Task: estimate the PET-OMat-S (machine-learned potential) result for AlGaNp (space group No. 194).
Answer: ΔE relative to the P6/mmm ordered structure (20% unlike pairs) -4.588 meV atom⁻¹